Computed values

| formula | symmetry | method | phonon-limited resistivity along the most conductive direction at 300 K, including spin-orbit coupling [μΩ·cm] | resistivity anisotropy ρ_max/ρ_min with SOC | Ziman electron-phonon resistivity at 77 K with SOC [μΩ·cm] | phonon-limited temperature coefficient of resistivity α (300 K, SOC included) [% per K] | electron transport lifetime τ_tr at 300 K (Drude model, SOC included) [fs] | PBEsol plasma energy including spin-orbit coupling [eV] |
|---|---|---|---|---|---|---|---|---|
| Hg1 Sb2 | P-3m1, trigonal | DFT (PBEsol) | 21.15 | 1.12 | 5.06 | 0.341 | 6.3 | 5.84 |
| Bi1 O2 Sc2 | I4/mmm, tetragonal | DFT (PBEsol) | 22.48 | 104.16 | 7.96 | 0.340 | 7.4 | 4.45 |